| Formula | Symmetry | System | Method | Formation energy [eV/atom] | measured |
|---|---|---|---|---|---|
| tetragonal VCrH4 | I41/amd, tetragonal | - | DFT (r2SCAN) | -0.17 | - |
| B20 CrGe | - | spin-restricted | DFT (r2SCAN) | 0.22 | - |
| rhombohedral Ba2Mg17 | R-3m, rhombohedral | - | DFT (r2SCAN) | -0.07 | - |
| Na4WO5 | C2/c | - | DFT (PBE) | -1.97 | - |
| hexagonal LuBiF6 | P-6, hexagonal | - | DFT (r2SCAN) | -3.47 | - |
| scheelite-type SrZnF4 | - | - | DFT (PBE) | -3.11 | - |
| Tl4(OCN)Cl3 | R3m | - | DFT (r2SCAN) | -0.88 | - |
| rhombohedral CoRhCl6 | R3, rhombohedral | - | r2SCAN+U | -0.81 | - |
| cubic Cs2TlBiCl6 | Fm-3m, cubic | - | r2SCAN+rVV10 | -1.71 | - |
| orthorhombic Ag2O2(CO3) | Imm2, orthorhombic | - | DFT (r2SCAN) | -0.44 | - |
| rhombohedral MnCrO3 | R3, rhombohedral | - | r2SCAN+U | -2.15 | - |
| trigonal KAgCl2 | P-3m1, trigonal | - | r2SCAN+rVV10 | -1.43 | - |
| monoclinic MgH2P2O5 | C2, monoclinic | - | DFT (PBE) | -1.82 | - |
| rhombohedral AuGa2O4H | R-3m, rhombohedral | - | DFT (r2SCAN) | -1.51 | - |
| Na2AuBi | F-43m | - | DFT (r2SCAN) | -0.37 | - |
| ZrP2 | Pa-3 | - | DFT (PBE) | -0.53 | - |
| tetragonal Ba3CdHf4O12 | I4/mmm, tetragonal | - | hybrid DFT (HSE06) | -3.19 | - |
| PdGeI6 | R-3 | - | rev-vdW-DF2 | -0.16 | - |
| Ca4NiO5 | C2/m | - | r2SCAN+U | -2.82 | - |
| cubic K2TlScF6 | F-43m, cubic | - | r2SCAN0 | -3.38 | - |
| hexagonal NaHgSb | P63/mmc, hexagonal | - | DFT (r2SCAN) | -0.31 | - |
| RbMnO2 | Pmmn | - | r2SCAN+U+rVV10 | -1.87 | - |
| orthorhombic BaZn2Bi2 | Pnma, orthorhombic | - | DFT (r2SCAN) | -0.49 | - |
| tetragonal RbBF4 | I41/amd, tetragonal | - | DFT (r2SCAN) | -3.25 | RbBF4 (Pnma): formation enthalpy = -1880 kJ/mol |